Task: estimate the WC result for WNi7 (P-6m2) (+3% uniaxial strain along [1-100]).
Answer: DOS within ~0.2 eV of EF 1.028 states/eV per atom

Q: What does GGA-PBEsol give for V3WCN2 (Imm2) (on the lattice of Nb3WCN2)?
A: The DOS within ~0.2 eV of EF is 0.751 states/eV per atom.

Q: What does BEEF-vdW give for NbCoCu4 (F-43m) (+1.5% biaxial strain in the (001) plane) (remark: doubtful: the average over energy may be far from the value at the Fermi level itself, and can even change the other way)?
A: The DOS within ~0.2 eV of EF is 0.400 states/eV per atom.

Task: estimate the vdW-DF2 result for Cu2YGeP (I4mm).
Answer: DOS within ~0.2 eV of EF 0.468 states/eV per atom

Q: What does GGA-PBEsol give for TiRu3 intermetallic (I4/mmm) (on the lattice of TiAl3)?
A: The DOS within ~0.2 eV of EF is 1.355 states/eV per atom, the ⟨vF⟩ is 2.942 10⁵ m/s, the G_VRH is 65.47 GPa, the Young's modulus (Voigt–Reuss–Hill average) is 171.6 GPa, the second-order elastic constant C11 is 227.9 GPa and the second-order elastic constant C12 is 178.9 GPa.

Q: What does r²SCAN give for Ag5Ge (Amm2)?
A: The DOS within ~0.2 eV of EF is 0.293 states/eV per atom.

Q: What does vdW-DF2 give for SrAg6As2 (P4/mmm) (at 6 GPa)?
A: The DOS within ~0.2 eV of EF is 0.318 states/eV per atom.

Q: What does r²SCAN give for Nb5Mn (Cmmm)?
A: The DOS within ~0.2 eV of EF is 0.931 states/eV per atom.

Q: What does r²SCAN give for Ti3Co2Au3 intermetallic (P-62m)?
A: The DOS within ~0.2 eV of EF is 0.693 states/eV per atom.

Task: estimate the GGA-PBEsol result for Ti3Cu2In3 (P-62m) (+1.6% biaxial strain in the (0001) plane).
Answer: DOS within ~0.2 eV of EF 0.852 states/eV per atom, largest local magnetic moment (spin contribution) 0.000 Bohr magnetons, elastic strain energy 4.067 meV per atom and average in-plane stress (tensile positive) 2.590 GPa

Q: What does WC give for Pd7Au (Fm-3m)?
A: The DOS within ~0.2 eV of EF is 1.879 states/eV per atom.

Q: What does rev-vdW-DF2 give for platinum nickel fluoride (PtNiF2) (R-3m) (+3.6% biaxial strain in the (0001) plane, other dimensions held)?
A: The DOS within ~0.2 eV of EF is 0.864 states/eV per atom, the ⟨vF⟩ is 2.287 10⁵ m/s, the electron spin polarization in an energy window around EF is -5.72 %, the largest local magnetic moment (spin contribution) is 1.618 Bohr magnetons, the elastic strain energy is 20.61 meV per atom and the average in-plane stress (tensile positive) is 6.290 GPa.